AlB3As4 [P-43m, No. 215] by r2SCAN => mass density 4.658 g cm⁻³, average nearest-neighbor distance 2.163 angstrom, cell length a 5.040 angstrom, average distance from the As site to its 4 nearest neighbors 2.185 angstrom